First-principles data

1. TlBiSe2 (space group R-3m): r2SCAN and r2SCAN+rVV10 static dielectric constant 84.9
2. Ba$_{2}$Ca$_{2}$BiSbS (space group I4mm, tetragonal): r2SCAN and r2SCAN+rVV10 static dielectric constant 24.2
3. CsPrZnTe$_{3}$ (space group Cmcm, orthorhombic): r2SCAN and r2SCAN+rVV10 static dielectric constant 12.2
4. TlCd(NO$_{2}$)$_{3}$ (space group R3, rhombohedral): DFT-r2SCAN static dielectric constant 10.7